At the r2SCAN level, oxygen vacancy with incorporated hydrogen near the interface of amorphous SiO<sub>2</sub> on amorphous InGaZnO<sub>4</sub>, model 2 (1.8 Å into the a-SiO<sub>2</sub> from interface 2) (remark: one site in one model; the passivant doesn't stay bonded at the defect; its depth differs with its charge; not checked against measurements) shows an E<sub>reaction</sub> (passivation, H<sub>2</sub> reservoir) at E<sub>F</sub> = E<sub>midgap</sub> of amorphous InGaZnO<sub>4</sub>, negative for exothermic of -0.76 eV.
At the r2SCAN level, an O atom (bonded to 1 In, 1 Ga and 2 Zn; 3.53 Å from the defect) at an O vacancy (charge 0; the missing O was bonded to 2 In and 2 Ga; nearest metals Ga at 1.5 Å, Ga at 1.9 Å, In at 2.4 Å, In at 2.5 Å and Zn at 3.5 Å) in amorphous In-Ga-Zn oxide (In:Ga:Zn = 4:2:3) (remark: such values missed their lab check; a learned potential made the glass; it may ionize in a larger cell) shows a ¹⁷O quadrupole coupling C_Q (eQV_zz/h) of -2.06 MHz and an EFG asymmetry parameter η of 0.87.
At the r2SCAN level, a Ga atom (with a share of the trapped electrons; neighbours O at 1.86 and 1.90 Å; H at 1.99 Å; nearest metal Ga at 2.48 Å; 1.99 Å from the defect) at an O vacancy holding one H (charge -1; as H on metal; the missing O was bonded to 1 In, 1 Ga and 1 Zn; nearest metals Zn at 1.9 Å, In at 2.2 Å, Ga at 2.4 Å, Ga at 3.0 Å and Ga at 3.4 Å) in amorphous 2:1:1 indium-gallium-zinc oxide (remark: a learned potential made the glass; metals trap two of the electrons, and in HSE06 such forms are almost never as stable as charge +1; includes a lasting rearrangement of the glass) shows a number of s electrons gained within the atom's sphere on introducing the defect of 0.18.
At the RPBE//rev-vdW-DF2 level, Zr(cyclo[C(CH2)CHCHCHCH]) adsorbed on Si-terminated ZrSi2(021) (axes c < a < b) (remark: the same calculation in rev-vdW-DF2 missed its lab check) shows a formation energy E<sub>f</sub> with respect to solid zirconium and gaseous CH<sub>4</sub> and H<sub>2</sub> of 5.14 eV.
According to optB88-vdW//r2SCAN+rVV10, the reaction C4H9S* → C4H8 + S* + H* at a full inhibitor layer of butanethiol (bound by BuSH + OH* → C4H9S* + H2O; 2.7 per nm²) on amorphous TiO<sub>2</sub> with 4.1 OH/nm² (1.46 nm² of surface per supercell) (remark: r2SCAN+rVV10 missed its lab check on layers' densities and losses; one patch of a glass that a learned potential made) has an activation barrier of 2.00 eV.
At the r2SCAN + transition-state theory with a kT/h prefactor level, a Si dangling bond (three O back bonds) near the interface of SiO<sub>2</sub> with the polar faces of 4H-SiC (4.6 Å into the amorphous SiO2 from interface 1, the Si face, (0001), of 4H-SiC against SiO2, total charge 0, reaction: Si• + HF → Si-F + H) (remark: one path at one site in one model; the released atom ends up bonded, not free; an end point may not be fully relaxed; more than one step, with one saddle converged; the reactants have a lower arrangement; not checked against measurements) shows a log10(k<sub>forward</sub> [s⁻¹]), ZPE included, at 125 °C of 4.6 and a log10(k<sub>forward</sub> [s⁻¹]), ZPE included, at 400 °C of 8.2.
At the r2SCAN ΔSCF level, an O atom (neighbours Zn at 2.00 Å (which has 5 O), In at 2.16 Å (6 O), In at 2.20 Å (6 O), In at 2.21 Å (6 O); 3.61 Å from the defect) at an O vacancy holding one H (charge -1; as H on metal; the missing O was bonded to 4 In; nearest metals In at 1.7 Å, In at 2.2 Å, In at 2.3 Å, In at 2.6 Å and In at 3.7 Å) in amorphous In-Ga-Zn oxide (In:Ga:Zn = 5:1:6) (remark: not checked against measurements; a learned potential made the glass; it may ionize in a larger cell; metals trap two of the electrons, and in HSE06 such forms are almost never as stable as charge +1; without the cell's charged background, about 0.2 eV higher per unit of positive charge) shows an O 1s XPS binding energy shift vs. the mean over O atoms in the defect-free film of -0.54 eV.
According to B2GP-PLYP-D3(BJ)//ωB97X-D3(BJ), the SiFBr<sub>2</sub> + Cl⁻ channel of DEA to gaseous SiFClBr<sub>2</sub> (remark: not checked against measurements) has a thermochemical threshold E<sub>th</sub>(0 K) of 1.09 eV.
At the ωB97X-D3(BJ) level, gaseous Zn(SiMe3) (name: (trimethylsilyl)zinc) shows a charge on the Zn atom from Hirshfeld population analysis (HPA) of 0.06 e, a Hirshfeld charge on the trimethylsilyl ligand of -0.06 e, an unpaired spin population on zinc from Hirshfeld analysis of 0.67 and a Hirshfeld spin population on the trimethylsilyl ligand of 0.33.
At the HISS level, an extra hydrogen atom in an interstitial position near the boundary between HfO<sub>2</sub>/SiO<sub>2</sub> and the (001) face of Si<sub>0.75</sub>Ge<sub>0.25</sub> strained to match silicon (site in Si<sub>0.75</sub>Ge<sub>0.25</sub>, distance to interface 4 = 0.4 Å, lower (001) face next to SiO<sub>2</sub>, q = +1: bound to 2 Si, q = -1: bound to 1 Si) (remark: one site in one model; shallow levels aren't counted) shows a thermodynamically stable charge state for E<sub>F</sub> at the Si<sub>0.75</sub>Ge<sub>0.25</sub> valence band maximum of 1 e and a stable charge state for the Fermi level at the Si<sub>0.75</sub>Ge<sub>0.25</sub> conduction band minimum of -1 e.
According to r2SCAN ΔSCF, N<sub>i</sub>–C<sub>i</sub> in diamond cubic silicon (Fd-3m) (charge -1, atom: N with 3 Si at 1.71 to 1.78 Å, part of the defect) (remark: such values missed their lab check; one k-point can split like atoms by about 0.3 eV) has a N 1s core-level binding energy shift relative to substitutional N on the Si site in charge state -1 of -0.68 eV, an initial-state N 1s binding-energy shift with respect to the N_Si defect with charge -1 of -1.11 eV and a N 1s XPS shift due to final-state effects (referenced to nitrogen substituting for silicon in the -1 charge state) of 0.43 eV.
According to r2SCAN with a full core hole, an O atom (neighbours Ga at 1.93 Å (which has 4 O), Zn at 1.95 Å (5 O), Ga at 1.97 Å (5 O)) in InGaZnO<sub>4</sub> with an amorphous structure (defect-free, melt-quenched sample 4, broadened by 1 eV, energy scale aligned to the experimental peak of ZnO) (remark: not checked against measurements; a learned potential made the glass) has a maximum cross-section σ<sub>max</sub> of the 1st of 4 O K-edge absorption peaks of 1.06 Mb, a σ<sub>peak</sub> (O K-edge, 2nd of 4 peaks) of 0.68 Mb, an O K-edge XAS peak height (absolute cross section, 3rd of 4 peaks) of 0.65 Mb and an O K-edge XAS peak cross-section (peak 4 of 4) of 0.51 Mb.
According to r2SCAN+rVV10//rev-vdW-DF2, the net ALD reaction Ni(CH<sub>2</sub>CHCH<sub>2</sub>)<sub>2</sub>(g) + 2/3 Si<sub>3</sub>H<sub>8</sub>(g) → NiSi<sub>2</sub>(s) + 5/3 H<sub>2</sub>(g) + 2 CH<sub>3</sub>CHCH<sub>2</sub>(g) (remark: this method missed its lab check, putting depositions too far uphill) has a reaction energy (electronic) of -3.29 eV, a ΔG<sub>rxn</sub> (200 °C, each gas at 1 bar) of -4.33 eV, a ΔG<sub>rxn</sub> (300 °C, each gas at 1 bar) of -4.56 eV and a ΔG<sub>rxn</sub> (400 °C, each gas at 1 bar) of -4.79 eV.
At the scalar-relativistic r2SCAN level, the H–La pair (neutral atoms, isolated) (lowest-energy electronic solution found, vs. two non-interacting atoms) (remark: not checked against measurements; r2SCAN's free La atom has a configuration that isn't the lowest in CCSD(T)) shows a pair potential V(r) at r = 1 Å of 12.91 eV, a pair potential V(r) at r = 1.1 Å of 7.741 eV, a pair potential V(r) at r = 1.2 Å of 4.331 eV, a pair potential V(r) at r = 1.3 Å of 2.031 eV, a pair potential V(r) at r = 1.4 Å of 0.362 eV and a pair potential V(r) at r = 1.5 Å of -0.812 eV.
At the a mean-field microkinetic model on r2SCAN+rVV10//rev-vdW-DF2 (worse than guessing on published processes) level, thermal ALD of Ru on Ru(0001) from Ru3(CO)12, then N2H4 (doses: 10 Pa for 2 s then 100 Pa for 10 s, with 5 s purges) (remark: this model missed its lab check; the model has no sink for the precursor's carbon, so any that stays limits growth; unlimited, CVD-like growth from an endless supply of gas, with solid C favoured) shows a net Ru GPC at 300 °C of 22000 atoms/nm² and a net Ru GPC at 400 °C of 220000 atoms/nm².
At the LAK + Boltzmann transport with a constant mean free path level, LaNiGa<sub>2</sub> (Cmmm) (structure optimized with r2SCAN, axes chosen so that b > c > a) (remark: the same calculation in r2SCAN missed its lab check; so anisotropic that a polycrystal's value can lie far from the mean) shows a 1/(e·abs(mean R<sub>H</sub>)) at 295 K of 6.96 ×10²² cm⁻³ and a Hall mobility per nanometre of carrier mean free path (T = 295 K) of 0.640 cm²/(V s).
According to ωB97M-V//ωB97X-D3(BJ), the gas-phase dissociative ionization e⁻ + InCl2(OMe) → InCl(OMe) + Cl⁺ + 2 e⁻ (remark: not checked against measurements) has a thermochemical threshold E<sub>th</sub>(0 K) of 16.72 eV.
At the rev-vdW-DF2//r2SCAN+rVV10 level, the removal of one surface atom as AlCl3(g) on AlN(10-10), bare before modification, with each of 2.2 N per nm² replaced by 3 Cl (periodic surface cell, 0.93 nm² in area) (remark: not checked against measurements; an upper bound) shows an energy required for removal at the least strongly held site found, any ligands being taken from the surface of 5.42 eV.
At the PBE0-D3(BJ)//ωB97X-D3(BJ) (ωB97X-V for some structures) level, the gas-phase oxidative addition Ru(cymene) + H2 → RuH2(cymene) (cymene: p-cymene) (remark: the same calculation in ωB97M-V missed its lab check on transition metals' reaction enthalpies) shows an enthalpy of reaction at 298 K of -139.7 kJ mol⁻¹.
According to PBE0-D3(BJ), the gas-phase reaction AlHEt2 → AlEt2 + H (remark: not checked against measurements) has a bond dissociation enthalpy, ΔH_298 of 333.0 kJ mol⁻¹ and a ΔS of reaction at T = 298 K and p = 1 bar of 107 J/(mol K).
According to ωB97M-V without VV10//ωB97X-D3(BJ), gaseous WF6(NHMe2) (name: (dimethylamine)hexafluorotungsten) (remark: not checked against measurements) has a mean static electronic polarisability of 12.3 Å³.
At the PBEsol ΔSCF on r2SCAN+rVV10 geometries level, a Si atom (in SiH2; bonded to 2 H, and to 2 Ni of the surface; one of 2 alike) of reacted Si2H6 (split into H4Si2 (on Ni) and 2 × H (on Si)) on clean NiSi(010) slab (Miller indices referred to the Pnma cell with b shortest) (coverage 0.89 × 10¹⁴ cm⁻²) (remark: its lab check passed, but had no case like this; the thin slab distorts; the surface is metastable, as it has a lower form; other products may be lower) shows an E<sub>B</sub>(Si 2p3/2) (E<sub>F</sub> = 0, calibrated to one experimental line) of 99.30 eV and a Si 2p3/2 binding energy shift relative to the substrate peak of -0.46 eV.
According to transition-state theory on PBE0-D3(BJ)//ωB97M-V with Lindemann falloff, the gas-phase reaction Si2H6 → SiH4 + SiH2 (remark: the same calculation in ωB97M-V missed its lab check on main-group rates; the saddle lies below the separated products) has a decadic logarithm of the maximum rate coefficient in s⁻¹ at 300 °C in 100 Pa of N<sub>2</sub> of -5.9.
At the r2SCAN with semicore states level, a Zn atom (bonded to 4 O at 1.88 to 2.01 Å) in amorphous Ga-Zn mixed oxide with a molar Ga-to-Zn ratio of 5:1 (pristine structure from quench run 1) (remark: such values missed their lab check; a learned potential made the glass; the sign means little, as η is near 1) shows an electric quadrupole interaction constant C_Q(⁶⁷Zn) of -29.3 MHz.